First-principles data

* La$_{6}$Ni$_{2}$In$_{2}$SbS$_{13}$ [P3, #143]: r2SCAN (remark: not the ground state) a 10.26 angstrom, cell length c 6.496 angstrom
* CeGaO3 [Pnma]: PBEsol+SOC total magnetic moment per atom 0.19 μ_B/atom
* Y$_{3}$Ge$_{2}$ [P4/mbm, #127], (100) slab, t$_{film}$ = 11.3 Å: HSE06 work function φ 3.01 eV
* Fe$_{2}$Co$_{2}$PtNi [P$\bar{3}$m1, #164]: PBEsol+SOC N(E) within ~0.2 eV of E$_{F}$ 0.599 states/eV per atom, maximum local spin moment 2.705 μ_B, max. abs. orbital moment on a single atom 0.083 μ_B
* CoPS (cobalt phosphosulfide) [P2$_{1}$/c, #14], (010) slab, t$_{film}$ = 13.4 Å: vdW-DF3-opt1 ionization potential 5.15 eV
* ordered Ca$_{3}$Ga$_{0.5}$Al$_{0.5}$, (100)-oriented film, ~13 Å thick ({110} of the parent tetragonal lattice), outermost Al replaced by Zn: HISS+SOC work function φ 2.94 eV
* tetragonal NaAcPb2S4 [I4/mmm], (100) surface plane, 11.8 Å thick film: HSE06 ionization potential 4.74 eV
* TiIrCoSi [F-43m], As substituting for Si, 1 in 8: MACE-MPA-0+D3(BJ) (machine-learned potential) (remark: not the ground state) substitution energy E$_{sub}$ 1.35 eV
* Hf$_{2}$WSi$_{2}$ [P4/mbm, #127]: MS-PBEl (remark: doubtful: it includes the strain energy of another functional's geometry) ΔE$_{f}$ -0.66 eV atom⁻¹
* CoPt3 [Pm-3m], (111) surface, 6.6 Å film: optB86b-vdW work function φ 5.56 eV
* YSi$_{2}$ (yttrium disilicide) [P6/mmm, #191], substitutional indium on the yttrium site (In$_{\mathrm{Y}}$), sublattice concentration 1/8: PBEsol substitution energy E$_{sub}$ 3.56 eV
* SrCa4MgO6 [C2/m]: rigid-ion Morse (force field) transverse sound velocity v$_{t}$ of the polycrystalline aggregate 4.050 km s⁻¹, elastic-constant Debye temperature T$_{D}$ 563.3 K
* Ca$_{2}$MgPt$_{4}$Al$_{3}$ [P$\bar{4}$m2, #115], substitutional silver on the magnesium site (Ag$_{\mathrm{Mg}}$), sublattice concentration 1/4: PBEsol substitution energy E$_{sub}$ 0.90 eV
* Hf$_{2}$Ta$_{2}$CN$_{3}$ [P$\bar{3}$m1, #164], (11$\bar{2}$0) slab, t$_{film}$ = 7.7 Å: AM05 work function φ 3.56 eV
* PdZrWSe$_{6}$, neutral tungsten antisite on the selenium site (W$_{\mathrm{Se}}$) (site 6 of 6) in a sheet, cell size N$_{atoms}$ = 27: LDA N(E) within ~0.4 eV of E$_{F}$ 0.343 states/eV per atom
* HgZn$_{2}$Te$_{3}$ [Cc, #9], (010) slab, t$_{film}$ = 6.6 Å: HSE06 surface energy σ 0.22 J/m^2